Calculated properties

Crystal; System; Method; Remark; Result
α-cristobalite SiO2(101) with 4.9 single silanols per nm²; etch step (*O)3SiF + HF(g) + MeOH(g) → (*O)2SiF2 + *OH + CH3OH(g) (HF breaking the Si-O back bond, with MeOH as the proton's relay), 1.63 nm² cell; r2SCAN+rVV10; this method missed its lab check on barriers; "barrier height ΔE‡ above the adsorbed pre-reaction complex 1.44 eV; barrier height relative to the separated reactants -0.05 eV; Ea,rev (from adsorbed products) 0.49 eV"
fluorinated m-ZrO2(-111) with 18.0 F/nm²; reaction ZrI* + 3 F* → Zr vacancy + ZrF3I(g) at a top Zr atom (originally bonded to already come out onto the surface, 6.4 Å from its site, and has 6 F), in a rebuilt form of the surface, 1.33 nm² cell; r2SCAN+rVV10; "not checked against measurements; the surface has many rebuilt forms, and lower ones may exist; the surface is metastable, as it has a lower form"; ΔE_des of the etch product 2.50 eV
gas-phase reaction GaCl2(NHiPr) → GaCl2 + NHiPr; -; a collision-limit estimate on r2SCAN-D4//PBE0-D3(BJ); not checked against measurements; "upper bound on log10(k∞/s⁻¹) at 200 °C -14.8; upper bound on log10(k∞/s⁻¹) at 300 °C -8.7; upper bound on log10(k∞/s⁻¹) at 400 °C -4.4"
aqueous conversion of [Sb(H2PO4)(OH)2(H2O)2] (roughly square pyramidal, singlet, ligand bound by 1 phosphoryl O, protonated at phosphoryl O ×2) to [Sb(H2PO4)(OH)2] (trigonal pyramidal, singlet, ligand bound by 1 phosphoryl O, protonated at phosphoryl O ×2); "balanced by liquid water; ligand, in any protonation state: phosphate"; LC-ωPBE-D3(BJ)/SMD//B3LYP-D4 with no outer waters; not checked against measurements; ΔG⦵ at 25 °C -10.6 kJ/mol
gaseous RuH2(CO)3; name: tricarbonyldihydridoruthenium; binary-encounter-Bethe (BEB) theory on Hartree-Fock orbitals with an ωB97M-V threshold; "not checked against measurements; Hartree-Fock's electronic state may differ from DFT's"; "maximum total electron ionization cross section σ_max 13.5 Å²; electron energy E_max at peak ionization cross section 89 eV"
a 4-atom Ru cluster on monolayer 1T-HfS2; lowest form found, unreacted with the surface; DFT-PBEsol; "the same calculation in r2SCAN+rVV10 missed its lab check; a much lower form may have been missed; rests on an intact structure that is metastable against reacting with the surface; the flat form isn't level"; splitting energy into 2-atom + 2-atom adsorbed clusters 1.62 eV
amorphous gallium zinc oxide with an atomic Ga:Zn ratio of 1:1; "Ga atom (neighbours O at 1.81, 1.81, 1.85 and 1.86 Å; nearest metal Zn at 2.86 Å; 4.75 Å from the defect) at an O vacancy (charge +1; the missing O was bonded to 1 Ga and 2 Zn; nearest metals Ga at 1.8 Å, Zn at 2.1 Å, Zn at 2.2 Å, Ga at 2.9 Å and Ga at 3.3 Å)"; DFT-r2SCAN; "not checked against measurements; a learned potential made the glass; this method's Ga and In couplings were 30 to 70% too small in two measured radicals; the isotropic part lacks core polarization; this form is never the stable one in HSE06"; "⁶⁹Ga isotropic HFC constant 108 MHz; gallium-69 principal hyperfine value of least magnitude 102 MHz; principal ⁶⁹Ga HFCC (middle in magnitude) 103 MHz; ⁶⁹Ga hyperfine coupling Azz (largest-magnitude principal value) 120 MHz"
β-Si3N4 (0001) surface with NH2 and NH densities of 6.0 and 6.0 nm⁻², respectively; "reaction N-H* + N-SiCl3* → (N)2SiCl2* + HCl (later ligand exchange; following N-H* + SiCl4 → N-SiCl3* + HCl; the grafted Si is bonded to one NH of the surface), 1.50 nm² cell"; RPBE//r2SCAN+rVV10; not checked against measurements; "E_rxn to fully separated products 1.27 eV; ΔE_rxn (adsorbed products, before desorption) 0.82 eV; energy of desorption of the gaseous product 0.46 eV"